* Pb5CdSe3S3 [P4/mmm]: LDA Hill shear modulus 33.06 GPa, Young's modulus (Voigt–Reuss–Hill average) 84.29 GPa, elastic stiffness coefficient c$_{11}$ 105.6 GPa, elastic stiffness coefficient c$_{12}$ 62.46 GPa, elastic stiffness coefficient c$_{13}$ 18.44 GPa, elastic stiffness coefficient c$_{33}$ 152.0 GPa
* Mn$_{2}$Ni$_{9}$Sb [P4/mmm]: SevenNet-0 (machine-learned potential) Hill shear modulus 51.14 GPa, Young's modulus (Voigt–Reuss–Hill average) 139.4 GPa, elastic stiffness coefficient c$_{11}$ 227.7 GPa, elastic stiffness coefficient c$_{12}$ 147.6 GPa, elastic stiffness coefficient c$_{13}$ 144.3 GPa, elastic stiffness coefficient c$_{33}$ 201.8 GPa
* Sr$_{2}$NiH$_{4}$ [I4/mmm]: PBEsol Hill shear modulus 23.18 GPa, Young's modulus (Voigt–Reuss–Hill average) 58.05 GPa, elastic stiffness coefficient c$_{11}$ 83.96 GPa, elastic stiffness coefficient c$_{12}$ 14.24 GPa, elastic stiffness coefficient c$_{13}$ 19.01 GPa
* MgSc5Ni3Au3 [Imm2]: PET-OMat-S (machine-learned potential) Hill shear modulus 31.11 GPa, Young's modulus (Voigt–Reuss–Hill average) 84.24 GPa, Voigt-Reuss-Hill Poisson ratio ν$_{VRH}$ 0.354, isotropic aggregate V$_{P}$ 4.160 km s⁻¹, v$_{t}$ (polycrystal) 1.978 km s⁻¹, elastic-constant Debye temperature T$_{D}$ 254.3 K
* RuRhNi$_{3}$Al$_{5}$ [P4mm]: PET-OMat-S (machine-learned potential) Hill shear modulus 86.88 GPa, Young's modulus (Voigt–Reuss–Hill average) 222.8 GPa, elastic stiffness coefficient c$_{11}$ 247.1 GPa, elastic stiffness coefficient c$_{12}$ 127.4 GPa, elastic stiffness coefficient c$_{13}$ 132.6 GPa, elastic stiffness coefficient c$_{33}$ 253.6 GPa
* RbAgSiBr$_{6}$ [P312]: r²SCAN Hill shear modulus 4.16 GPa, Young's modulus (Voigt–Reuss–Hill average) 11.32 GPa, elastic stiffness coefficient c$_{11}$ 26.40 GPa, elastic stiffness coefficient c$_{12}$ 17.39 GPa, elastic stiffness coefficient c$_{13}$ 9.13 GPa
* ordered Ga$_{0.875}$Al$_{0.125}$Te$_{0.375}$Se$_{0.625}$ [P3m1]: MACE-MPA-0+D3(BJ) (machine-learned potential) Hill shear modulus 18.89 GPa, Young's modulus (Voigt–Reuss–Hill average) 47.78 GPa, elastic stiffness coefficient c$_{11}$ 74.32 GPa, elastic stiffness coefficient c$_{12}$ 22.49 GPa, elastic stiffness coefficient c$_{13}$ 17.52 GPa, elastic stiffness coefficient c$_{33}$ 48.64 GPa
* Sr3MoS6 [P21/c]: PET-MAD-S 1.6 (machine-learned potential) Hill shear modulus 18.57 GPa, Young's modulus (Voigt–Reuss–Hill average) 49.93 GPa, Voigt-Reuss-Hill Poisson ratio ν$_{VRH}$ 0.344, isotropic aggregate V$_{P}$ 4.626 km s⁻¹, v$_{t}$ (polycrystal) 2.255 km s⁻¹, elastic-constant Debye temperature T$_{D}$ 257.7 K